Simulation summary

formula & space group & case & theory & remark & result \\
\hline
rutile SnO2 & P42/mnm & Ca on Sn's site & DD-RSH-CAM & this charge state isn't settled & distance from the Ca atom to its nearest neighbour, O (charge +1) 2.11 Å; displacement of the Ca atom from the lattice site (charge +1) 0.14 Å \\
ordered Hf$_{0.5}$Zr$_{0.5}$O$_{2}$ & #2 & calcium replacing hafnium (CaHf), alloy with an ordered atomic arrangement & DD-RSH-CAM & this charge state isn't settled & distance from the Ca atom to its nearest neighbour, O (charge +2) 2.16 Å; displacement of the Ca atom from the lattice site (charge +2) 0.24 Å; distance from the Ca atom to its nearest neighbour, O (charge +1) 2.22 Å; displacement of the Ca atom from the lattice site (charge +1) 0.27 Å; distance from the Ca atom to its nearest neighbour, O (charge 0) 2.21 Å; displacement of the Ca atom from the lattice site (charge 0) 0.17 Å \\
ceria (cerium(IV) oxide) & - & calcium replacing cerium (CaCe) & HSE06 & - & distance from the Ca atom to its nearest neighbour, O (charge +2) 2.22 Å; displacement of the Ca atom from the lattice site (charge +2) 0.44 Å; distance from the Ca atom to its nearest neighbour, O (charge +1) 2.25 Å; displacement of the Ca atom from the lattice site (charge +1) 0.37 Å; distance from the Ca atom to its nearest neighbour, O (charge -2) 2.46 Å; displacement of the Ca atom from the lattice site (charge -2) 0.00 Å \\